[r2SCAN] Lu2RuAl4Ge2 (space group I4/mmm, tetragonal): atomic volume = 18 A^3/atom
[HSEsol] Li24CoNb7O32 (space group Cm, monoclinic): formation energy per atom = -2.4 eV atom⁻¹
[RPBE] full-Heusler Co2FeSi, (110)-oriented surface: DFT-RPBE adsorption energy E_ads of H = -0.57 eV, E_ads of CH3 (RPBE) = 0.68 eV, ΔE(*H) − ΔE(*CH3) (GGA-RPBE) = -1.26 eV
[r2SCAN+rVV10] Pd2SnSb (space group P-6m2, hexagonal): bulk modulus B = 125 GPa
[r2SCAN] Ca3Pt2In (space group Fd-3m): net magnetic moment μ = 0.1 μB per atom
[r2SCAN] K3OBr (space group Pm-3m, cubic): bulk modulus B = 23 GPa
[r2SCAN] scandium(III) sulfide (space group Fddd, orthorhombic): theoretical density = 2.89 g/cm³, E_hull (compound itself excluded from the hull) = -126 meV atom⁻¹, cohesive energy per atom = 5.58 eV atom⁻¹; vs measured: density 2.91 g/cm³ (orthorhombic, 298 K), cohesive energy 5.71 eV per atom (heats of formation)
[r2SCAN] Mg2AsN3 (space group Cmc21): flatness of the minimum-surface-energy crystal shape = 1, mean specific surface energy of the Wulff polyhedron = 1.715 J m-2, E_f of a 5 nm nanoparticle = -0.487 eV atom⁻¹